rev-vdW-DF2 predicts that Ti2GaAl (space group Pmm2, no. 25) has a D(E) averaged from about 0.4 eV below to about 0.4 eV above EF of 0.773 states/eV per atom.